Calculated properties

Crystal, Space group, Functional, Result
TlMnP₃O₉, "Pnma, #62", r²SCAN+U, mean Bader charge (Tl) 0.87 e; mean Bader charge (Mn) 1.66 e; mean Bader charge (P) 3.86 e; mean Bader charge (O) -1.57 e
Li₇Nb₈O₂₄, "P1, #1", r2SCAN, hole mass (at 6° from a) 4.0 m_e; hole mass (at 7° from [01−1]) 8.8 m_e; hole mass (at 2° from [011]) 36 m_e